gaseous MoCl2(NCMe)2, name: bis(acetonitrile)dichloromolybdenum by ωB97M-V//ωB97X-D3(BJ) (remark: not checked against measurements) -> vertical ionization potential 6.67 eV, IP_ad 6.20 eV
gaseous GaH3(NCMe), name: (acetonitrile)trihydridogallium by PBE0-D3(BJ)//ωB97X-D3(BJ) (remark: not checked against measurements) -> vertical ionization potential 9.53 eV, IP_ad 8.49 eV, electron affinity (adiabatic) 0.32 eV, first VDE of the corresponding monoanion 1.87 eV
gaseous CF2Br2, name: dibromodifluoromethane by CCSD(T)//ωB97X-D3(BJ) -> vertical ionization potential 11.04 eV, IP_ad 10.69 eV
gaseous Sn(tBu)(NMe2), name: (tert-butyl)(dimethylamido)tin by PBE0-D3(BJ)//ωB97X-D3(BJ) (remark: not checked against measurements) -> vertical ionization potential 7.27 eV, IP_ad 6.82 eV, vertical electron affinity 0.40 eV, electron affinity (adiabatic) 0.68 eV, first VDE of the corresponding monoanion 1.18 eV